Calculated properties

Formula  Symmetry  System  Theory  Remark  Result
diamond-cubic germanium  Fd3̄m, no. 227  iron at a substitutional site, at the measured lattice, charge -2, spin 2, about D2d symmetry, nucleus: Ge with 1 Fe at 2.40 Å and 3 Ge at 2.44 to 2.45 Å, 2.4 Å from the atom with the most spin, mean of 4 alike  HSE06  the isotropic part lacks core polarization  isotropic ⁷³Ge hyperfine coupling a -1.53 MHz; axial ⁷³Ge hyperfine coupling b (A∥ = a + 2b) 0.17 MHz
PtSSe (S-Pt-Se from the bottom) on SnS₂ bilayer with the SnS₂ layer on AbC and the PtSSe layer on BcA sites  -  stacking written from the bottom layer up, anion sites capitalized, lattice mismatch fully accommodated by strain  rev-vdW-DF2 with spin-orbit coupling  not checked against measurements  valence band maximum relative to the vacuum above (at 0.34 of the way from Γ to K) -5.491 eV; share of the valence band maximum on layer 1 from the bottom 13 %; share of the valence band maximum on layer 2 from the bottom 87 %; conduction band minimum relative to the vacuum above (at M) -4.762 eV; share of the conduction band minimum on layer 1 from the bottom 97 %; share of the conduction band minimum on layer 2 from the bottom 3 %
hydrogenation of hfac* by CH₃OH* to hfacH* and CH₃O* on Ir(100)  -  Hhfac: hexafluoroacetylacetone (enol), hfac: hexafluoroacetylacetonate  RPBE//rev-vdW-DF2  not checked against measurements  reaction energy (each species adsorbed separately) -0.08 eV
alpha-quartz germanium dioxide  P3₁21, no. 152  pair made of the germanium vacancy and a fluorine dopant on an oxygen site, charge 0, spin 1/2, about C1 symmetry, nucleus: Ge with 4 O at 1.74 to 1.77 Å, 1.77 Å from the atom with the most spin  DD-PBE0 on HSE06 geometries  -  quadrupole coupling eQVzz/h of ⁷³Ge 5.22 MHz; net spin on the atom (in its Voronoi cell) -0.005 electrons
α-cristobalite SiO2(101) with 4.9 single silanols per nm²  -  those unreacted O-H bonds that were held in place (4 per cell) around the step O-SiMe3* + AlMe2(OiPr) → O-AlMe(OiPr)* + SiMe4 (earlier: SiMe3(NMe2) binds at O-H and loses NMe2 as HNMe2), 1.6 nm² cell  finite-field PBEsol  not checked against measurements; each bond is taken as a local mode  summed infrared intensity of their stretches (before the step, field normal to the surface) 21 km/mol
wurtzite aluminum nitride  P6₃mc, no. 186  pair made of a zirconium dopant on an aluminum site and a calcium dopant on an aluminum site, charge -1, spin 1/2, about Cs symmetry, nucleus: Zr with 5 N at 2.07 to 2.73 Å, part of the defect and with the most spin  DD-PBE0 on HSE06 geometries  hardly checked against measurements for such a metal; much of the isotropic part may be the PAW potential's error; the isotropic part is numerically unsure by about 3 MHz; the orbital term is left out, and may be large; the isotropic part lacks core polarization  isotropic ⁹¹Zr hyperfine coupling a 53.9 MHz
hafnium  P6₃/mmc, no. 194  palladium diffusing by the vacancy mechanism, substitutional on the Hf site, paired with V_Hf  r2SCAN  -  magnetic moment of Pd (in the lowest state) 0.02 μB; relaxation volume (in the lowest state) -18.1 Å³; shortest Pd-Hf distance (in the lowest state) 2.97 Å
uncovered (111) face of copper  -  N atom (bonded to C and Mo, and to Cu of the surface) of intact adsorbed Mo(NtBu)2(NMe2)2, surface coverage 0.67 nm⁻²  PBEsol ΔSCF on r2SCAN+rVV10 geometries  its lab check passed, but had no case like this  core-level N 1s binding energy (from the Fermi level, calibrated to one measured line) 397.76 eV
F diffusion along the bcc Mo Σ3[11̄0](112) STGB  -  -  RPBE  the same calculation in r2SCAN missed its lab check  migration barrier of the interstitial F (along [1-10]) 0.77 eV; migration barrier of the interstitial F (along [11-1]) 0.89 eV
monoclinic HfO2  P21/c  Nb on Hf's site next to interstitial H, net spin 1 μB at charge -1 and 2 μB at charge -2, in a metastable form at charge -1  DD-r2SCAN + one-dimensional multiphonon theory with HSE06 coupling  the pair isn't bound at some charges; such values missed their lab check badly, and real capture can be far faster  direct multiphonon capture cross-section at 300 K (electron capture at charge -1) 1.4e-17 cm²
PtAl2  Fm-3m  free-standing 2.92 nm thick (110) film, 14 atomic layers  PBEsol on rescaled r2SCAN geometries  this method missed its lab check on elements' work functions  work function 4.59 eV
surface reaction SiCl₂CH₃_ads → CH₃_ads + SiCl₂_ads at the Si/Ti-terminated (0001) surface of Ti₅Si₃  -  -  rev-vdW-DF2  not checked against measurements; the program warned about an electronic state  reaction energy (each species adsorbed separately) -0.53 eV
melt-quenched amorphous InGaZnO₄ (quench rate 3 K/ps)  -  O atom (neighbours Zn at 1.99 Å (which has 4 O), In at 2.04 Å (4 O), In at 2.10 Å (5 O); 2.31 Å from the defect) at an O vacancy (charge +2; the missing O was bonded to 2 In, 1 Ga and 1 Zn; nearest metals In at 2.3 Å, Zn at 2.4 Å, In at 2.4 Å, Ga at 2.7 Å and Zn at 3.2 Å), broadened by 1 eV, energy scale aligned to the experimental peak of ZnO  r2SCAN with a full core hole  such values missed their lab check; a learned potential made the glass  peak energy of the O K-edge absorption (5th of 5 peaks) 543.1 eV
amorphous In-Ga-Zn oxide (In:Ga:Zn = 1:2:1)  -  In atom (with a share of the trapped electrons; neighbours O at 2.08, 2.17, 2.29 and 2.38 Å; nearest metal Ga at 2.71 Å; 4.93 Å from the defect) at interstitial H (charge -1; as a hydroxyl; nearest metals Ga at 2.4 Å, Ga at 2.5 Å, In at 3.1 Å, Ga at 3.3 Å and Ga at 3.3 Å)  HSE06 ΔSCF on r2SCAN geometries  not checked against measurements; a learned potential made the glass; metals trap two of the electrons, and in HSE06 such forms are almost never as stable as charge +1; includes a lasting rearrangement of the glass; without the cell's charged background, about 0.2 eV higher per unit of positive charge  core-level In 3d binding-energy shift (relative to its element's mean in the defect-free film) -0.28 eV
hydroxylated α-Al2O3(1-102), with 4.1 terminal OH and 4.1 bridging OH per nm²  -  O atom (in C5H7O2; bonded to C, and to Al of the surface; accepting an H bond from O; O-C 1.28 Å, O-surface Al 1.99 Å) of reacted acetylacetone (enol) (split into C5H7O2 (on Al) and H (on O)), coverage 0.82 per nm²  r2SCAN+rVV10  other products may be lower  hydrogen-bond length from H to its acceptor (accepted from O) 1.51 Å; height above the adsorbate-free surface's top heavy atom 0.0 Å
amorphous In-Ga-Zn-O (In:Ga:Zn = 1:3:6)  -  O atom (bonded to 1 In, 1 Ga and 1 Zn; to 1 In, 2 Ga and 1 Zn without the defect; 3.02 Å from the defect) at interstitial H (charge +1; as a hydroxyl; nearest metals Zn at 2.4 Å, Zn at 2.4 Å, Zn at 2.5 Å, Ga at 2.6 Å and Zn at 2.6 Å)  HSE06 on r2SCAN geometries  such values missed their lab check; a learned potential made the glass  quadrupole coupling C_Q of ¹⁷O 4.22 MHz